Calculated properties

## copper (Cu), substitutional silicon atom complexed with a single vacancy (SiCu–VCu), most stable configuration on the diffusion path
RPBE results
remark: a rival form or path lies close; the same calculation in PBEsol missed its lab check
lowest eigenvalue of the elastic dipole tensor (positive for lattice expansion): -3.9 eV
intermediate principal elastic dipole component (sign convention: positive = expansive): -3.4 eV
elastic dipole tensor, max. principal value (> 0 for expansion): -2.6 eV

## (101) surface of α-cristobalite SiO<sub>2</sub> with a single-silanol density of 4.9 nm⁻², C atom (bonded to H and 3 C; one of 3 alike) of intact adsorbed La(iPrCp)3, adsorbed at a surface density of 0.61 × 10¹⁴ per cm²
PBEsol ΔSCF on r2SCAN+rVV10 geometries results
remark: its lab check passed, but had no case like this
C 1s BE (vs. E<sub>vac</sub> of the adsorbate-free surface, one-point calibration to experiment): 290.12 eV

## H<sub>2</sub>* → 2 H* on CH<sub>2</sub>CHCH<sub>2</sub>-precovered Rh(111) (2.0 CH<sub>2</sub>CHCH<sub>2</sub>/nm²), cell cross-section 1.01 nm^2
r2SCAN+rVV10//rev-vdW-DF2 results
remark: the same calculation in rev-vdW-DF2 missed its lab check on clean surfaces' barriers; it may split as it lands; the slab's lower magnetic state isn't used
E<sub>a</sub> from the adsorbed reactant: 0.00 eV

## rutile TiO2 with 2 Al for Ti and 1 O vacancy in 24 formula units, lowest arrangement found, stress-free, space group Amm2, the ideal rutile cell's axes a ≤ b, single domain at 0 K and fixed strain
DFT (LDA) results
remark: the same calculation in r2SCAN+rVV10 missed its lab check; functionals disagree over twofold along one direction; functionals disagree on whether it's polar; the cell is polar, so this may be a frozen ferroelectric's response; undoped rutile TiO2 comes out much too soft
static relative permittivity ε<sub>r</sub> (lowest principal value): 97.2
second-largest eigenvalue of the total (electronic + ionic) dielectric tensor: 123
largest eigenvalue of the static dielectric tensor: 290

## pair of neutral Ne and Cr atoms in vacuum, collision: head-on, energy: CM frame, electronic state: lowest found
scalar-relativistic r2SCAN results
remark: not checked against measurements
turning-point distance for a collision energy of 1 eV: 1.925 angstrom
turning-point distance for a collision energy of 3 eV: 1.645 angstrom
turning-point distance for a collision energy of 10 eV: 1.346 angstrom
turning-point distance for a collision energy of 30 eV: 1.103 angstrom
turning-point distance for a collision energy of 100 eV: 0.815 angstrom
turning-point distance for a collision energy of 300 eV: 0.587 angstrom

## 2H-phase WSe<sub>2</sub> (P63/mmc) with 2% Nb-for-W substitution (dopant concentration 3.2×10²⁰ cm⁻³), layered bulk, neutral dopants in a periodic supercell, undoped r2SCAN+rVV10 lattice parameters, without SOC
LAK on r2SCAN+rVV10 geometries results
remark: not checked against measurements; the sampled k-points may miss some valleys
depth of the Fermi level below the VBM (pristine host, same hole density, compensating jellium): 0.207 eV

## tungsten monocarbide (WC) (space group #187), hydrogen diffusing interstitially, over-barrier hopping only, D<sub>min</sub> direction, lying in the (001) plane
r2SCAN+rVV10 + harmonic transition-state theory on rescaled r2SCAN geometries and vibrations results
remark: not checked against measurements
log10 of the diffusion coefficient in m²/s at 100 °C: -25.8
log10 of the diffusion coefficient in m²/s at 400 °C: -16.9
log10 of the diffusion coefficient in m²/s at 800 °C: -12.8
activation energy for diffusion from the Arrhenius slope at 400 °C: 1.48 eV
log₁₀[D₀/(m² s⁻¹)] at 400 °C: -5.8

## gas-phase reaction TeHEt → Te + C2H6
PBE0-D3(BJ) results
modulus of the imaginary harmonic frequency of the transition structure: 1007 cm^-1
Te···H separation in the TS structure for the bond undergoing scission: 1.721 angstrom
Te···C separation in the TS structure for the bond undergoing scission: 2.421 angstrom
forming C-H bond length in the transition state: 1.436 angstrom

## extra Mo atom in amorphous SiOₓ with x = 1.5, for q = +1, averaged over cells with only the lowest-energy site of each counted
DFT-r2SCAN results
remark: this method missed its lab check; the glass is a bond-switching model
distance from Mo to its nearest neighbor: 2.20 angstrom

## clean GaN(10-10), reaction GaCH3(g) → GaCH3* (adsorption of a growth species), 1.32 nm² cell
r2SCAN+rVV10 results
remark: not checked against measurements
adsorption energy E<sub>ads</sub> (negative if bound): -2.62 eV

## gas-phase dissociation Ge(OH)(OtBu) → Ge(OtBu) + OH
ωB97M-V//ωB97X-D3(BJ) results
remark: not checked against measurements
bond strength (BDE, 0 K): 4.50 eV

## interstitial H in amorphous In-Ga-Zn-O with an In:Ga:Zn atomic ratio of 1:1:2, structure 1, 162 atoms per cell
DFT-HSE06 results
remark: a learned potential made the glass; the activation energy is too high, to judge by measurements
percolation threshold energy for long-range hopping above the most stable site, charge state +1: 1.35 eV